Computed values

When Ca3InAl (space group Cmcm) is calculated with DFT-r2SCAN, the Al quadrupolar coupling magnitude is 1.82 MHz and the highest ν_NQR(Al) is 0.544 MHz.
We ran r2SCAN+U on monoclinic barium magnesium chromium fluoride (BaMgCrF7) (space group P21/c) and found that its Mg quadrupolar coupling magnitude is 6.24 MHz, its highest ν_NQR(Mg) is 1.86 MHz, its electric field gradient (EFG) Vzz at chromium nuclei is -1.39 ×10²¹ V/m², its (Vxx − Vyy)/Vzz at the Cr site is 0.19, its Cr quadrupolar coupling magnitude is 5.03 MHz and its highest ν_NQR(Cr) is 2.53 MHz.
We ran DFT-r2SCAN on LiCaGdS3 (space group C2/m) and found that its Ca quadrupolar coupling magnitude is 1.30 MHz, its highest ν_NQR(Ca) is 0.253 MHz, its electric field gradient (EFG) Vzz at gadolinium nuclei is 0.69 ×10²¹ V/m², its (Vxx − Vyy)/Vzz at the Gd site is 0.38, its Gd quadrupolar coupling magnitude is 21.3 MHz and its highest ν_NQR(Gd) is 10.9 MHz.
We ran r2SCAN+rVV10 on trigonal SrCaAg2Bi2 intermetallic (space group P-3m1) and found that its Ca quadrupolar coupling magnitude is 0.313 MHz, its highest ν_NQR(Ca) is 0.067 MHz, its electric field gradient (EFG) Vzz at silver nuclei is 11.3 ×10²¹ V/m², its (Vxx − Vyy)/Vzz at the Ag site is 0.00, its electric field gradient (EFG) Vzz at bismuth nuclei is -26.3 ×10²¹ V/m² and its (Vxx − Vyy)/Vzz at the Bi site is 0.00.
When rhombohedral lead cerium bromide (PbCeBr6) (space group R-3) is calculated with r2SCAN+rVV10, the Br quadrupolar coupling magnitude is 106 MHz and the highest ν_NQR(Br) is 55.5 MHz.
When V6AlSn (space group Pm-3) is calculated with DFT-r2SCAN, the Al quadrupolar coupling magnitude is 1.65 MHz, the highest ν_NQR(Al) is 0.494 MHz, the electric field gradient (EFG) Vzz at tin nuclei is 1.12 ×10²¹ V/m² and the (Vxx − Vyy)/Vzz at the Sn site is 0.00.
When monoclinic manganese tantalum sulfide (MnTa2S6) (space group C2/m) is calculated with r2SCAN+rVV10, the Ta quadrupolar coupling magnitude is 728 MHz and the highest ν_NQR(Ta) is 149 MHz.
When cubic scandium copper antimonide (Sc3Cu3Sb4) (space group I-43d) is calculated with DFT-r2SCAN, the Cu quadrupolar coupling magnitude is 4.87 MHz, the highest ν_NQR(Cu) is 2.44 MHz, the electric field gradient (EFG) Vzz at antimony nuclei is -13.1 ×10²¹ V/m², the (Vxx − Vyy)/Vzz at the Sb site is 0.00, the Sb quadrupolar coupling magnitude is 171 MHz and the highest ν_NQR(Sb) is 51.4 MHz.
When orthorhombic Cd2 Ga2 Gd3 Mg1 Pd1 (space group Amm2) is calculated with DFT-r2SCAN, the Ga quadrupolar coupling magnitude is 24.0 MHz and the highest ν_NQR(Ga) is 12.3 MHz.
We ran DFT-r2SCAN on Ba2Pt4InAs3 (space group P-4m2) and found that its In quadrupolar coupling magnitude is 98.8 MHz and its highest ν_NQR(In) is 16.5 MHz.
When Cs2LiRhI6 (space group P-3m1) is calculated with r2SCAN+rVV10, the Li quadrupolar coupling magnitude is 0.017 MHz, the highest ν_NQR(Li) is 0.009 MHz, the electric field gradient (EFG) Vzz at rhodium nuclei is 0.27 ×10²¹ V/m², the (Vxx − Vyy)/Vzz at the Rh site is 0.00, the electric field gradient (EFG) Vzz at iodine nuclei is 56.1 ×10²¹ V/m² and the (Vxx − Vyy)/Vzz at the I site is 0.11.
When ZnMnGa4S8 (space group C2) is calculated with DFT-r2SCAN, the Mn quadrupolar coupling magnitude is 9.92 MHz and the highest ν_NQR(Mn) is 2.94 MHz.
We ran DFT-r2SCAN on tetragonal lanthanum nickel tin antimonide (La2Ni4Sn3Sb) (space group P-4m2) and found that its Sb quadrupolar coupling magnitude is 230 MHz and its highest ν_NQR(Sb) is 68.9 MHz.
When hexagonal Pa2ZnAl3 intermetallic (space group P63/mmc) is calculated with DFT-r2SCAN, the Al quadrupolar coupling magnitude is 6.74 MHz and the highest ν_NQR(Al) is 2.00 MHz.
When C14H18Cl2N2PdS2 (space group P21/c) is calculated with r2SCAN+rVV10, the S quadrupolar coupling magnitude is 39.6 MHz, the highest ν_NQR(S) is 21.6 MHz, the electric field gradient (EFG) Vzz at chlorine nuclei is 16.1 ×10²¹ V/m², the (Vxx − Vyy)/Vzz at the Cl site is 0.18, the Cl quadrupolar coupling magnitude is 31.8 MHz and the highest ν_NQR(Cl) is 16.0 MHz.
When rhombohedral lanthanum chromium oxide (La6CrO12) (space group R-3) is calculated with DFT-r2SCAN, the Cr quadrupolar coupling magnitude is 4.80 MHz and the highest ν_NQR(Cr) is 2.40 MHz.
We ran DFT-r2SCAN on orthorhombic ScCoSn intermetallic (space group Pnma) and found that its Co quadrupolar coupling magnitude is 49.5 MHz, its highest ν_NQR(Co) is 10.2 MHz, its electric field gradient (EFG) Vzz at tin nuclei is 8.76 ×10²¹ V/m² and its (Vxx − Vyy)/Vzz at the Sn site is 0.45.
We ran DFT-r2SCAN on CaZn2AlSi (space group I-4m2) and found that its Zn quadrupolar coupling magnitude is 12.5 MHz, its highest ν_NQR(Zn) is 3.56 MHz, its electric field gradient (EFG) Vzz at aluminum nuclei is -2.74 ×10²¹ V/m², its (Vxx − Vyy)/Vzz at the Al site is 0.00, its Al quadrupolar coupling magnitude is 9.72 MHz and its highest ν_NQR(Al) is 2.92 MHz.
When Ta2NbW3Mo6 (space group Immm) is calculated with DFT-r2SCAN, the Nb quadrupolar coupling magnitude is 2.04 MHz and the highest ν_NQR(Nb) is 0.341 MHz.
We ran DFT-r2SCAN on tetragonal B2 Co2 La1 N1 (space group I4/mmm) and found that its Co quadrupolar coupling magnitude is 45.6 MHz, its highest ν_NQR(Co) is 9.77 MHz, its electric field gradient (EFG) Vzz at boron nuclei is -0.37 ×10²¹ V/m², its (Vxx − Vyy)/Vzz at the B site is 0.00, its B quadrupolar coupling magnitude is 0.363 MHz and its highest ν_NQR(B) is 0.181 MHz.
When KVNiAs2 (space group I-4m2) is calculated with DFT-r2SCAN, the V quadrupolar coupling magnitude is 5.50 MHz, the highest ν_NQR(V) is 1.18 MHz, the electric field gradient (EFG) Vzz at nickel nuclei is 2.85 ×10²¹ V/m², the (Vxx − Vyy)/Vzz at the Ni site is 0.00, the Ni quadrupolar coupling magnitude is 11.2 MHz and the highest ν_NQR(Ni) is 5.59 MHz.
When rhombohedral calcium bismuth scandium oxide (CaBi2ScO6) (space group R3) is calculated with DFT-r2SCAN, the Sc quadrupolar coupling magnitude is 10.8 MHz and the highest ν_NQR(Sc) is 2.32 MHz.
We ran DFT-r2SCAN on tetragonal titanium tantalum silicide (Ti2TaSi2) (space group P4/mbm) and found that its Ta quadrupolar coupling magnitude is 20.4 MHz, its highest ν_NQR(Ta) is 4.38 MHz, its electric field gradient (EFG) Vzz at silicon nuclei is -2.15 ×10²¹ V/m² and its (Vxx − Vyy)/Vzz at the Si site is 0.15.
We ran DFT-r2SCAN on tetragonal ScAu2In intermetallic (space group P4/mmm) and found that its In quadrupolar coupling magnitude is 259 MHz and its highest ν_NQR(In) is 43.2 MHz.